Simulation summary

[HSE06] cubic AlP, point defect O_P, charge -1, O relaxed off the site: oxygen–aluminum separation (2 closest Al atoms neighbouring O or its initial position) = 1.84 Å, longitudinal force constant between O and each of the 2 nearest Al atoms neighboring it or its starting site = 8.1 eV/Å², O–Al distance for the 3rd nearest Al atom among the neighbors of O and of its initial site = 1.99 Å, stretching constant k(O–Al) for the 3rd nearest Al among atoms neighboring O or its starting site = 1.1 eV/Å², interatomic distance between O and the 4th nearest of the aluminum atoms neighboring it or its starting position = 3.04 Å, O–Al stretching force constant for the 4th nearest Al among the neighbors of O and of its initial site = 0.6 eV/Å²